Q: What does DFT (r2SCAN) give for ZnAgCuSr2 in Cm?
A: The bulk elastic modulus is 32 GPa.

Task: estimate the DFT (PBEsol) result for Ti3NbSi3Ge in Pm.
Answer: N(E) within ~0.4 eV of EF 0.596 states/eV per atom

Task: estimate the DFT (PBEsol) result for a substitutional palladium impurity at the tungsten site (Pd_W) (site 2 of 2) in NbW2TiO8 in Pmm2 (1/4 substitution).
Answer: unit cell dimension a 3.925 Å, b-axis lattice constant 6.385 Å, cell length c 8.752 Å, average bond length at the dopant site (5 nearest neighbors) 2.481 Å and volume change per atom 5.461 %

Task: estimate the DFT (LDA) result for a neutral missing calcium atom (V_Ca) in Ga2CaBaSi2 in P6_3/mmc (36-atom cell, μi = μi(pure element)) (remark: doubtful: it includes the strain energy of another functional's geometry).
Answer: formation energy 2.86 eV